Simulation summary

FeB (P-6m2, no. 187) / r²SCAN / density of states within about 0.2 eV of the Fermi level 0.404 states/eV per atom / mean Fermi velocity 3.928 10⁵ m/s
B2 CdO / DFT-LDA / density of states within about 0.2 eV of the Fermi level 0.323 states/eV per atom / mean Fermi velocity 1.540 10⁵ m/s
CuAg (P-6m2, no. 187) / GGA-PBEsol / density of states within about 0.2 eV of the Fermi level 0.309 states/eV per atom / mean Fermi velocity 11.01 10⁵ m/s / shear modulus (Hill average) 42.16 GPa / Young's modulus (Hill average) 114.6 GPa / elastic constant C11 192.1 GPa / elastic constant C12 119.6 GPa
Nb3Al5 (Pmmm, no. 47) / r²SCAN / density of states within about 0.2 eV of the Fermi level 0.498 states/eV per atom
BaCuAlSi2 (I-4m2, no. 119) / GGA-PBEsol / density of states within about 0.2 eV of the Fermi level 0.250 states/eV per atom / Drude plasma energy (in the basal plane) 3.537 eV / Drude plasma energy (along c) 2.687 eV / resistivity times mean free path, ρλ (mean over directions) 28.70 10⁻¹⁶ Ω m² / resistivity times mean free path, ρλ (in the basal plane) 25.33 10⁻¹⁶ Ω m² / resistivity times mean free path, ρλ (along c) 39.12 10⁻¹⁶ Ω m²
TiVW (I4mm) / GGA-PBEsol / density of states within about 0.2 eV of the Fermi level 1.450 states/eV per atom / mean Fermi velocity 3.126 10⁵ m/s / shear modulus (Hill average) 42.03 GPa / Young's modulus (Hill average) 117.4 GPa / elastic constant C11 309.4 GPa / elastic constant C12 123.7 GPa
rock-salt BP / DFT-LDA / density of states within about 0.2 eV of the Fermi level 0.382 states/eV per atom / mean Fermi velocity 10.84 10⁵ m/s
L10 NiFe (P4/mmm, no. 123), +0.5% biaxial strain in the (110) plane / r²SCAN / density of states within about 0.2 eV of the Fermi level 0.626 states/eV per atom / spin polarisation near the Fermi level -52.66 % / largest spin moment on one atom 2.966 μB [measured: unstrained Fe0.5Ni0.5 (alloy, Fm-3m): ordered moment 2.6 μB (for Fe, neutron diffraction and magnetometry)]
TiCu2Ir (P4mm, no. 99), on the lattice of TiCu2Al / GGA-PBEsol / density of states within about 0.2 eV of the Fermi level 0.800 states/eV per atom / mean Fermi velocity 2.887 10⁵ m/s / Drude plasma energy (mean over directions) 4.125 eV / Drude plasma energy (in the basal plane) 3.933 eV / Drude plasma energy (along c) 4.485 eV / resistivity times mean free path, ρλ (mean over directions) 10.49 10⁻¹⁶ Ω m²
MgCuAl (Imma) / r²SCAN / density of states within about 0.2 eV of the Fermi level 0.217 states/eV per atom / Drude plasma energy (mean over directions) 5.429 eV / resistivity times mean free path, ρλ (mean over directions) 16.95 10⁻¹⁶ Ω m²
SnGe4C (P3m1) / GAM / density of states within about 0.2 eV of the Fermi level 0.172 states/eV per atom
HfSnS2 (R-3m, no. 166) / HISS / density of states within about 0.2 eV of the Fermi level 0.384 states/eV per atom / mean Fermi velocity 7.880 10⁵ m/s
ScWF6 (Fm-3m) / r²SCAN / density of states within about 0.2 eV of the Fermi level 1.441 states/eV per atom
AgPtCuAl (Pmmm) / r²SCAN / density of states within about 0.2 eV of the Fermi level 0.342 states/eV per atom / mean Fermi velocity 7.662 10⁵ m/s
Al4AsSbBi2 (P2/m), at 1.5 GPa / r²SCAN / density of states within about 0.2 eV of the Fermi level 0.415 states/eV per atom
HfZr2S2Se2Te2 (Cm, no. 8), +2.4% biaxial strain in the (001) plane, other dimensions held / rSCAN / density of states within about 0.2 eV of the Fermi level 0.057 states/eV per atom
SrCuZn2Sn (Imm2), on the lattice of SrAuZn2Sn / N12 / density of states within about 0.2 eV of the Fermi level 0.473 states/eV per atom
Sc3Bi2 (R-3m, no. 166) / r²SCAN / density of states within about 0.2 eV of the Fermi level 1.036 states/eV per atom
MnRuNiAl (F-43m, no. 216) / r²SCAN / density of states within about 0.2 eV of the Fermi level 0.396 states/eV per atom / mean Fermi velocity 1.971 10⁵ m/s / spin polarisation near the Fermi level 76.23 % / shear modulus (Hill average) 104.4 GPa / Young's modulus (Hill average) 264.8 GPa / elastic constant C11 288.3 GPa
TiRe2Mo (Fm-3m) / WC / density of states within about 0.2 eV of the Fermi level 0.391 states/eV per atom / mean Fermi velocity 4.149 10⁵ m/s
TiNb2Rh3 (P4/mmm, no. 123) / DFT-LDA / density of states within about 0.2 eV of the Fermi level 0.765 states/eV per atom
NbRuGe (P-6m2, no. 187) / DFT-LDA / density of states within about 0.2 eV of the Fermi level 0.489 states/eV per atom / mean Fermi velocity 5.778 10⁵ m/s
CaPt3Cu2 (P6/mmm) / AM05 (remark: doubtful) / density of states within about 0.2 eV of the Fermi level 0.544 states/eV per atom
ScAuAg2 (P4mm) / DFT-LDA / density of states within about 0.2 eV of the Fermi level 0.429 states/eV per atom / mean Fermi velocity 5.707 10⁵ m/s
gamma-MoC (P-6m2), +1% biaxial strain in the (10-10) plane / DFT-LDA / density of states within about 0.2 eV of the Fermi level 0.209 states/eV per atom / mean Fermi velocity 5.658 10⁵ m/s / energy relative to the unstrained cell 5.220 meV/atom / mean in-plane stress, positive in tension 8.274 GPa
ScHf2N3 (Immm, no. 71) / AM05 / density of states within about 0.2 eV of the Fermi level 0.248 states/eV per atom
RhCuTe4 (P2/m), at 8 GPa / r²SCAN / density of states within about 0.2 eV of the Fermi level 0.418 states/eV per atom
IrC (P63/mmc, no. 194) / WC / density of states within about 0.2 eV of the Fermi level 0.787 states/eV per atom / mean Fermi velocity 3.533 10⁵ m/s
CaPtAs (P-6m2) / rSCAN / density of states within about 0.2 eV of the Fermi level 0.434 states/eV per atom
Ba2HgCu (R3m, no. 160) / r²SCAN / density of states within about 0.2 eV of the Fermi level 0.895 states/eV per atom / mean Fermi velocity 3.530 10⁵ m/s
Al4BiSb3 (I4mm, no. 107) / rVV10 / density of states within about 0.2 eV of the Fermi level 0.201 states/eV per atom
SrIrCuZn (R3m, no. 160), -1.5% uniaxial strain along [1-100] / GGA-PBEsol / density of states within about 0.2 eV of the Fermi level 0.447 states/eV per atom / mean Fermi velocity 4.767 10⁵ m/s / energy relative to the unstrained cell 2.046 meV/atom / uniaxial stress, positive in tension -2.155 GPa